At the MACE-MPA-0 (machine-learned potential) level, HfMnFeP$_2$ [F222] shows a volume per atom of 12.6 Å³ per atom.